Formula & Symmetry & Method & Result \\
\hline
LuCo$_2$ & P6$_3$/mmc & r²SCAN & D$_{calc}$ 10.97 g/cm^3; energy above the convex hull of competing phases -21 meV/atom; cohesion energy 4.79 eV per atom; density of states at the Fermi energy 0.72 per eV per atom \\
CrVO$_3$ & R$\bar{3}$ & r2SCAN+U+rVV10 & D$_{calc}$ 5.08 g/cm^3; energy above the convex hull of competing phases -3 meV/atom \\